Simulation summary

## Ba5 In1 Si2 (space group No. 140)
r2SCAN meta-GGA results
μ_0M: 0.027 T
spin polarization of the density of states at the Fermi level: -63 %

## CaLaMg2Au4 (space group P4/mmm)
r2SCAN meta-GGA results
ρλ product along the least favorable axis: 12.3 ×10⁻¹⁶ Ω m²

## Bi3 Cu1 Ti5 (space group No. 193)
r2SCAN meta-GGA results
size of the Bi NMR quadrupolar coupling C_Q: 155 MHz
frequency of the uppermost Bi NQR line: 25.1 MHz

## C9H5BrO2 (space group No. 4)
r2SCAN+rVV10 results
VB1–VB2 splitting: 0.03 eV

## Ga1 Mn1 Pt1 Ti1 (space group No. 216)
r2SCAN meta-GGA results
perceptual lightness L*: 79
CIELAB a*: -3
CIELAB b* (+ yellow, − blue): 6
chroma in the CIE L*a*b* colour space: 7

## V3O4F2 (space group Pmn21)
r2SCAN+U results
mean atoms-in-molecules (AIM) charge on V: 2.09 e
mean atoms-in-molecules (AIM) charge on O: -1.18 e
mean atoms-in-molecules (AIM) charge on F: -0.78 e

## Cr3 P1 (space group No. 223)
r2SCAN meta-GGA results
V_zz(Cr): -2.07 ×10²¹ V/m²
EFG asymmetry parameter η at the Cr site: 0.00
size of the Cr NMR quadrupolar coupling C_Q: 7.50 MHz
frequency of the uppermost Cr NQR line: 3.75 MHz
V_zz(P): 0.01 ×10²¹ V/m²

## Pd4Pt4Au (space group I4/mmm)
r2SCAN meta-GGA results
ħω_p (intraband, unscreened): 6.20 eV
minimum unscreened plasma energy over polarizations: 6.07 eV
plasmonic quality factor −ε_1/ε_2 at 633 nm: 0.90
solar energy absorption of an opaque layer: 24 %
T_vis of a 10 nm film: 21 %
hyperbolic window width: 0.00 eV